| Formula | Functional | Work of separation [J/m²] | Shortest distance across [Å] | Interface dipole [eV] |
|---|---|---|---|---|
| InP(110) covered by LaBr₃(101̄0) | r2SCAN+rVV10 | 0.233 | 2.78 | 0.0569 |